DFT results

Mn1 S4 Ti1 (space group P2/m, no. 10) by r²SCAN+rVV10 -> stiffness coefficient c46 4.7 GPa
HgC2NH2I2 (space group P-1, no. 2) by r²SCAN+rVV10 -> stiffness coefficient c11 14.8 GPa, stiffness coefficient c12 7.6 GPa, stiffness coefficient c13 6.7 GPa, stiffness coefficient c22 20.8 GPa, stiffness coefficient c23 3.9 GPa, stiffness coefficient c33 20.9 GPa
Sc9Hf2Zr (space group P4/mmm) by DFT-r2SCAN -> stiffness coefficient c11 103 GPa, stiffness coefficient c12 32.9 GPa, stiffness coefficient c13 54.3 GPa, stiffness coefficient c33 85.0 GPa, stiffness coefficient c44 44.4 GPa, stiffness coefficient c66 49.6 GPa
Ba6 P1 Sb3 (space group P21/c, no. 14) by r²SCAN+rVV10 -> stiffness coefficient c46 -0.6 GPa
Mg1 Ru5 Ti4 (space group P4/mmm, no. 123) by DFT-r2SCAN -> stiffness coefficient c11 397 GPa, stiffness coefficient c12 115 GPa, stiffness coefficient c13 103 GPa, stiffness coefficient c33 322 GPa, stiffness coefficient c44 77.9 GPa, stiffness coefficient c66 89.9 GPa
CuHg2BS4 (space group I-4) by DFT-r2SCAN -> stiffness coefficient c16 -1.0 GPa
FeCo3 (space group C2/m) by DFT-r2SCAN -> stiffness coefficient c44 155 GPa, stiffness coefficient c55 126 GPa, stiffness coefficient c66 159 GPa, stiffness coefficient c15 40.6 GPa, stiffness coefficient c25 -1.1 GPa, stiffness coefficient c35 -39.9 GPa
Ca4 Cu1 Mg1 (space group F-43m, no. 216) by DFT-r2SCAN -> stiffness coefficient c11 42.0 GPa, stiffness coefficient c12 18.7 GPa, stiffness coefficient c44 11.5 GPa
Al3 Ca2 Ga1 Ir2 (space group Cm, no. 8) by DFT-r2SCAN -> stiffness coefficient c11 88.0 GPa, stiffness coefficient c12 18.0 GPa, stiffness coefficient c13 28.8 GPa, stiffness coefficient c22 155 GPa, stiffness coefficient c23 70.5 GPa, stiffness coefficient c33 122 GPa
Ni1 Sn6 Tm2 (space group Cmmm, no. 65) by DFT-r2SCAN -> stiffness coefficient c44 39.2 GPa, stiffness coefficient c55 59.6 GPa, stiffness coefficient c66 44.6 GPa
YPd2Sn (space group Fm-3m) by DFT-r2SCAN -> stiffness coefficient c11 149 GPa, stiffness coefficient c12 102 GPa, stiffness coefficient c44 19.4 GPa
CrSbS4 (space group C2/m) by r²SCAN+rVV10 -> stiffness coefficient c46 -6.2 GPa